{"formula": "Fe8Pt", "sg": "I4/mmm", "case": "neutral Pt-on-Fe antisite (next to 13 Fe and 1 Pt), 27-atom cell, Fe-rich", "xc": "HSE06", "remark": "doubtful: it includes the strain energy of another functional's geometry", "formation energy [eV]": 0.2}